DFT results

PET-OMAD-S (machine-learned potential) gives Ru₂Ir₂CuAl₃ [R3̄m, No. 166] an E_form of -0.50 eV per atom. RPA@r2SCAN predicts that NbMo₂ [Fd3̄m, No. 227] has an E_form of 0.10 eV per atom. HSE06 predicts that CsTaSBr4 [C2] (remark: doubtful: it includes the strain energy of another functional's geometry) has an E_form of -1.34 eV per atom. PET-OMAD-S (machine-learned potential) gives CaPd4In2 [P42/mnm] an E_form of -0.52 eV per atom. BEEF-vdW gives UAuSn [P63/mmc] (remark: doubtful: it includes the strain energy of another functional's geometry) an E_form of -0.24 eV per atom. r2SCAN+D3(BJ) gives a two-dimensional structure of InGaS₂ [P6₃mc, No. 186] (1 ML) an E_form of -0.70 eV per atom. HSE06 predicts that CsRbNb₂N₄ [F4̄3m, No. 216] has an E_form of -0.89 eV per atom. r2SCAN+D3(BJ) predicts that HfZr₂S₆ [P3̄1m, No. 162] has an E_form of -1.88 eV per atom.